Computed values

Formula  Symmetry  Case  Theory  Volume of the crystal at 1800 K, by ab initio dynamics [Å³ per atom]
alpha-Ta5Si3  I4/mcm  temperature: 1800, phases: crystal  DFT-r2SCAN  16.43